DFT results

Sr4Pt3AuAs4 (space group Pmm2), neutral Pt vacancy (site 2 of 3), 24-atom cell by GGA-PBE (remark: doubtful) → average DOS within approximately ±0.4 eV of the Fermi level 0.407 states/eV per atom
C15 NbCr2 (space group No. 227), Cr(Nb)×, supercell size: 24 atoms by LDA → average DOS within approximately ±0.4 eV of the Fermi level 1.118 states/eV per atom, spin polarization near the Fermi level 11.30 %, net spin magnetic moment per cell 3.398 μB, largest local magnetic moment (spin contribution) 1.947 μB
TiNbB4 (space group P-3m1), neutral Nb-on-Ti antisite, 54-atom cell by r²SCAN → average DOS within approximately ±0.4 eV of the Fermi level 0.254 states/eV per atom
Mg2La (space group No. 141) by PBE+U → average DOS within approximately ±0.4 eV of the Fermi level 1.029 states/eV per atom
TaNbC2 (space group P4/mmm) by GGA-PBEsol → average DOS within approximately ±0.4 eV of the Fermi level 0.336 states/eV per atom
Zr3O (space group No. 167), C(O), 1 out of 8 by GGA-PBEsol → average DOS within approximately ±0.4 eV of the Fermi level 0.653 states/eV per atom
AgGaSn2O6 (space group No. 146), Sn(i)×, supercell size: 40 atoms by GGA-PBE (remark: doubtful: the average over energy may be far from the value at the Fermi level itself, and can even change the other way) → average DOS within approximately ±0.4 eV of the Fermi level 0.029 states/eV per atom
SnGe9 (space group No. 160), V(Ge)× (site 7 of 9), supercell size: 30 atoms by GGA-PBE → average DOS within approximately ±0.4 eV of the Fermi level 0.233 states/eV per atom
Rh2P (space group Fm-3m) by GGA-PBEsol → average DOS within approximately ±0.4 eV of the Fermi level 0.331 states/eV per atom
PtSSe (space group No. 11) by LDA (remark: doubtful: the average over energy may be far from the value at the Fermi level itself, and can even change the other way) → average DOS within approximately ±0.4 eV of the Fermi level 0.211 states/eV per atom
GeSi3C3Sn (space group No. 156), In(Ge), 1 out of 4 by PBE+D3(BJ) → average DOS within approximately ±0.4 eV of the Fermi level 0.202 states/eV per atom
HfTiSi2 (space group No. 31), As(Si) (next to 3 Hf, 2 Si and 4 Ti), 1 out of 16 by GGA-PBE → average DOS within approximately ±0.4 eV of the Fermi level 0.365 states/eV per atom
Pd5InP (space group P4/mmm), Se substituting for P, 1 in 4 by revTPSS → average DOS within approximately ±0.4 eV of the Fermi level 0.265 states/eV per atom
Ca3LaSi8 (space group No. 115), Al(Si) (site 1 of 4), with 12.5% aluminum by revPBE → average DOS within approximately ±0.4 eV of the Fermi level 0.298 states/eV per atom
Hf7ZrC8 (space group No. 12) by LDA → average DOS within approximately ±0.4 eV of the Fermi level 0.147 states/eV per atom
MgLaGa (space group No. 189) by GGA-PBE → average DOS within approximately ±0.4 eV of the Fermi level 0.545 states/eV per atom, Voigt–Reuss–Hill shear modulus 33.58 GPa, Hill-averaged Young's modulus 82.19 GPa, C11 83.40 GPa, C12 26.94 GPa, C13 34.80 GPa